At the PBE level, BaSrOSe [P4/mmm, #123] shows an elastic constant C33 of 85.26 GPa, an elastic constant C44 of 22.91 GPa, a Poisson's ratio (Hill average) of 0.235, a longitudinal speed of sound in a polycrystal of 4.288 km/s, a transverse speed of sound in a polycrystal of 2.522 km/s and an elastic Debye temperature of 275.1 K.
According to rVV10, YGe2SbTe5 [P3m1, #156] (fixed ScGe2SbTe5 cell) has an elastic constant C33 of 77.68 GPa and an elastic constant C44 of 36.72 GPa.
At the PBE level, ordered In0.5Al0.5Sb [P-4m2, #115] shows an elastic constant C33 of 63.63 GPa, an elastic constant C44 of 30.24 GPa, a Poisson's ratio (Hill average) of 0.265, a Vickers hardness (empirical estimate) of 3.580 GPa, a longitudinal speed of sound in a polycrystal of 3.918 km/s and a transverse speed of sound in a polycrystal of 2.215 km/s.
According to rev-vdW-DF2, 1T-HfS2 [P-3m1] has an elastic constant C33 of 43.40 GPa, an elastic constant C44 of 11.97 GPa and a Poisson's ratio (Hill average) of 0.218.
At the PBEsol level, ordered Ge0.125Si0.875 [P-4m2, #115] shows an elastic constant C33 of 147.9 GPa, an elastic constant C44 of 71.72 GPa, a Poisson's ratio (Hill average) of 0.223, a Vickers hardness (empirical estimate) of 9.062 GPa, a longitudinal speed of sound in a polycrystal of 7.890 km/s and a transverse speed of sound in a polycrystal of 4.710 km/s.
At the PBE level, LiAgCl2 [P4/mmm, #123] shows an elastic constant C33 of 52.27 GPa, an elastic constant C44 of 10.97 GPa, a Poisson's ratio (Hill average) of 0.360, a longitudinal speed of sound in a polycrystal of 3.720 km/s, a transverse speed of sound in a polycrystal of 1.738 km/s and an elastic Debye temperature of 212.2 K.
According to r²SCAN+D3(BJ), InTe [P63/mmc, #194] has an elastic constant C33 of 33.73 GPa, an elastic constant C44 of 7.69 GPa and a Poisson's ratio (Hill average) of 0.264.
At the PBEsol level, CdAlS2F [P4/mmm, #123] shows an elastic constant C33 of 239.6 GPa and an elastic constant C44 of 26.84 GPa.
According to r²SCAN, Al3BiAsSb [P3m1, #156] has an elastic constant C33 of 116.0 GPa, an elastic constant C44 of 28.83 GPa, a Poisson's ratio (Hill average) of 0.256, a longitudinal speed of sound in a polycrystal of 4.562 km/s, a transverse speed of sound in a polycrystal of 2.614 km/s and an elastic Debye temperature of 284.6 K.
At the PBEsol level, BiAgO2 [R-3m, #166] shows an elastic constant C33 of 202.0 GPa, an elastic constant C44 of 6.16 GPa and a Poisson's ratio (Hill average) of 0.418.
At the PBE level, MoAl5 [P6322, #182] shows an elastic constant C33 of 270.9 GPa and an elastic constant C44 of 102.2 GPa.
According to PBEsol, ordered Cd0.25Zn0.75Se0.25Te0.75 [P3m1, #156] has an elastic constant C33 of 96.94 GPa, an elastic constant C44 of 17.06 GPa, a Poisson's ratio (Hill average) of 0.318, a longitudinal speed of sound in a polycrystal of 3.653 km/s, a transverse speed of sound in a polycrystal of 1.889 km/s and an elastic Debye temperature of 207.4 K.
According to rev-vdW-DF2, ordered Sc0.5In0.5N [R-3m, #166] has an elastic constant C33 of 343.8 GPa and an elastic constant C44 of 81.37 GPa.
According to PBEsol, 6H-SiC [P63mc] has an elastic constant C33 of 546.4 GPa, an elastic constant C44 of 159.5 GPa, a Poisson's ratio (Hill average) of 0.171, a Vickers hardness (empirical estimate) of 28.15 GPa, a longitudinal speed of sound in a polycrystal of 12.09 km/s and a transverse speed of sound in a polycrystal of 7.614 km/s. Experiment gives it a C33 of 549 GPa (6H, single crystal), a C44 of 169 GPa (6H, single crystal), a Poisson's ratio of 0.16 (α (mainly 6H), ceramic, pressureless sintered with B, residual graphite, density 3.163 g/cm3, ultrasonic wave speeds), a Knoop hardness of 2480 kgf/mm² (6H) and a longitudinal speed of sound of 13.3 km/s (6H, 300 K, ultrasonic resonance). Experiment gives SiC (phase not stated) a transverse speed of sound of 7.54 km/s (ceramic, armour-grade tile, density 3.152 g/cm3, ultrasonic).
At the PBE level, ordered Ge1.5Si1.5N4 [R3, #146] shows an elastic constant C33 of 451.8 GPa, an elastic constant C44 of 107.0 GPa, a Poisson's ratio (Hill average) of 0.264, a Vickers hardness (empirical estimate) of 18.44 GPa, a longitudinal speed of sound in a polycrystal of 9.083 km/s and a transverse speed of sound in a polycrystal of 5.145 km/s.
According to AM05, AlCl3 [R-3c, #167] has an elastic constant C33 of 102.1 GPa and an elastic constant C44 of 40.42 GPa.
At the GFN1-xTB (tight binding) level, 2H-WSSe shows an elastic constant C33 of 88.26 GPa, an elastic constant C44 of 15.04 GPa and a Poisson's ratio (Hill average) of 0.230.
At the PBEsol level, rutile HfO2 [P42/mnm] shows an elastic constant C33 of 477.2 GPa, an elastic constant C44 of 102.0 GPa and a Poisson's ratio (Hill average) of 0.304. Measurements on HfO2 (phase not stated) find a Poisson's ratio of 0.2.
According to PBEsol, YAl3O6 [R-3, #148] has an elastic constant C33 of 320.2 GPa and an elastic constant C44 of 67.56 GPa.
According to GFN1-xTB (tight binding), ordered W0.5Mo0.5S2 [P-6m2, #187] (remark: doubtful: it relaxed to a cell whose proportions differ from the given one's by over 8%) has an elastic constant C33 of 85.88 GPa and an elastic constant C44 of 9.71 GPa.
According to PBE, Ruddlesden-Popper Sr2SnO4 [I4/mmm, #139] (at 4 GPa) has an elastic constant C33 of 252.3 GPa, an elastic constant C44 of 60.90 GPa, a Poisson's ratio (Hill average) of 0.275, a longitudinal speed of sound in a polycrystal of 6.205 km/s, a transverse speed of sound in a polycrystal of 3.459 km/s and an elastic Debye temperature of 466.3 K.
At the PBE+D3(BJ) level, AlBNAs [P-6m2] shows an elastic constant C33 of 37.24 GPa, an elastic constant C44 of 8.59 GPa and a Poisson's ratio (Hill average) of 0.260.
According to PBE+D3(BJ), Mg2AsBr [R3m, #160] has an elastic constant C33 of 32.56 GPa, an elastic constant C44 of 8.49 GPa, a Poisson's ratio (Hill average) of 0.343, a longitudinal speed of sound in a polycrystal of 3.791 km/s, a transverse speed of sound in a polycrystal of 1.853 km/s and an elastic Debye temperature of 204.3 K.
According to PBEsol, Rb4GaTaF12 [P-3m1, #164] has an elastic constant C33 of 13.02 GPa and an elastic constant C44 of 1.60 GPa.
At the PBE+D3(BJ) level, SnPtS4 [P-3m1, #164] shows an elastic constant C33 of 30.76 GPa, an elastic constant C44 of 16.81 GPa, a Poisson's ratio (Hill average) of 0.236 and a hole mass (harmonic mean over directions) of 1.317 m_e.
At the PBE level, NbP [P-6m2] shows an elastic constant C33 of 387.7 GPa and an elastic constant C44 of 182.2 GPa.
According to PBE, Pb2HfNbO6 [P4/mmm, #123] has an elastic constant C33 of 294.4 GPa and an elastic constant C44 of 31.52 GPa.
At the PBEsol level, rhombohedral CsGeBr3 [R3m, #160] shows an elastic constant C33 of 21.81 GPa, an elastic constant C44 of 11.69 GPa, a Poisson's ratio (Hill average) of 0.206, a longitudinal speed of sound in a polycrystal of 2.584 km/s, a transverse speed of sound in a polycrystal of 1.572 km/s and an elastic Debye temperature of 161.3 K.
At the rVV10 level, ordered ZrS0.5Se0.75Te0.75 [P3m1, #156] shows an elastic constant C33 of 36.90 GPa, an elastic constant C44 of 3.81 GPa and a Poisson's ratio (Hill average) of 0.369.
At the r²SCAN+D3(BJ) level, Al2O3 [R-3, #148] shows an elastic constant C33 of 374.6 GPa, an elastic constant C44 of 104.7 GPa, a Poisson's ratio (Hill average) of 0.226, a longitudinal speed of sound in a polycrystal of 10.31 km/s, a transverse speed of sound in a polycrystal of 6.137 km/s and an elastic Debye temperature of 978.3 K. Experimentally, Al2O3 (phase not stated) has a Poisson's ratio of 0.22 (ceramic, 99% Al2O3) and a longitudinal speed of sound of 10.81 km/s (ceramic, 99.9% pure, acoustic microscopy pulse echo). Experimentally, Al2O3 (sapphire, R-3c) has a Debye temperature of 1041 K (single crystal). Experimentally, Al2O3 (α-Al2O3, R-3c) has a transverse speed of sound of 6.402 km/s (298 K, Hill average of single-crystal constants, ultrasonic pulse).
According to PBEsol+D3(BJ), Ga2PAs [P3m1] has an elastic constant C33 of 175.1 GPa, an elastic constant C44 of 36.92 GPa, a Poisson's ratio (Hill average) of 0.255, a Vickers hardness (empirical estimate) of 7.022 GPa, a longitudinal speed of sound in a polycrystal of 5.414 km/s and a transverse speed of sound in a polycrystal of 3.106 km/s.
At the r²SCAN level, InGaAlSb3 [P63mc, #186] shows an elastic constant C33 of 110.1 GPa, an elastic constant C44 of 21.78 GPa, a Poisson's ratio (Hill average) of 0.264, a Vickers hardness (empirical estimate) of 4.225 GPa, a longitudinal speed of sound in a polycrystal of 4.127 km/s and a transverse speed of sound in a polycrystal of 2.336 km/s.